formula  case  theory  remark  ΔE_B(O 1s, initial state) with respect to the pristine-film O average [eV]  initial-state contribution to the O 1s binding energy shift, referenced to the same atom with no defect present [eV]
amorphous In2O3  O atom (bonded to 3 In; 1.63 Å from the defect) at an O vacancy (charge +2; the missing O was bonded to 3 In; nearest metals In at 2.2 Å, In at 2.3 Å, In at 2.4 Å, In at 3.1 Å and In at 3.2 Å)  r²SCAN  not checked against measurements; a learned potential made the glass; without the cell's charged background, about 0.2 eV higher per unit of positive charge; with the core hole its sign may differ  -0.23  0.40